Calculated properties

Crystal & System & Method & Remark & Mean S-Al bond length to the surface [Å] & Mean Q_Bader of a molecule's largest adsorbed fragment [e] & Δμ_z of the cell relative to the uninhibited surface, with z along the outward normal and positive meaning positive end outward [e Å] \\
\hline
a-Al₂O₃ with an OH site density of 7.2 sites/nm² & full inhibitor layer of 1-octanethiol (bound by OctSH + OH* → C8H17S* + H2O), 1.11 nm² cell, 4.5 molecules per nm² & r²SCAN+rVV10 & one patch of a glass that a learned potential made; the full layer is unfavourable at 200 °C and 100 Pa; the slab has a lower form & 2.36 & -0.78 & 0.12 \\